HSE06 predicts that HfAg2O3 (space group P6_3/mcm, no. 193) has a theoretical Eg (direct) of 2.69 eV and a theoretical Eg (with SOC) of 2.61 eV.